Calculated properties

HSE06 hybrid DFT gives AgGa2S4 (space group P-42m, #111) a theoretical bandgap of 0.0 eV.

r2SCAN meta-GGA predicts that Ta4NiRh (space group I422, #97) has a theoretical bandgap of 0.0 eV.

HSE06 hybrid DFT gives Na5PuO5 (space group C2/m, #12) a theoretical bandgap of 3.2 eV.

HSE06 hybrid DFT predicts that C20H28N2O4 (space group P-1, #2) has a theoretical bandgap of 3.5 eV.

HSE06 hybrid DFT gives Cu2ZrSe2S (space group C2/m, #12) a theoretical bandgap of 1.2 eV.

HSE06 hybrid DFT predicts that Y2SiCl2 (space group R-3m, #166) has a theoretical bandgap of 0.3 eV.

HSE06 hybrid DFT predicts that Mn2Fe7 (space group P-3m1, #164) has a theoretical bandgap of 0.0 eV.

HSE06 hybrid DFT gives BaPdSn (space group P2_13, #198) a theoretical bandgap of 0.0 eV.